Simulation summary

When the nearest metal to an H on metal at an O vacancy holding one H (charge +1) in amorphous In-Ga-Zn oxide (In:Ga:Zn = 3:1:2) is calculated with HSE06 on r2SCAN geometries (remark: such values missed their lab check; a learned potential made the glass; some sites include a lasting rearrangement of the glass), the ⁶⁷Zn QCC magnitude (C_Q), avg. of 9 sites where the metal is Zn is 18.8 MHz, the unsigned ⁶⁷Zn QCC (C_Q), min. over 9 Zn sites is 7.4 MHz, the largest absolute ⁶⁷Zn quadrupole coupling constant C_Q among 9 sites occupied by Zn is 35.0 MHz and the site-to-site variation in the absolute ⁶⁷Zn quadrupole coupling constant C_Q (1σ, 9 zinc sites) is 8.0 MHz.